Computed values

Task: estimate the DFT-PBEsol result for MoSn2 (P6_222, hexagonal) (+1.6% isotropic strain within the (0001) plane).
Answer: out-of-plane strain ε⊥ for the (0001) orientation -0.979 %